zinc-blende gallium arsenide, carbon-gallium pair (C<sub>As</sub>–Ga<sub>As</sub>), charge -1, Cs symmetry by r²SCAN (remark: the structure may be metastable in r2SCAN; may depend on the cell's size and k-points) → average distance between the defect C atom and 4 neighboring Ga atoms 2.042 angstrom, net integrated spin magnetization 0 μ_B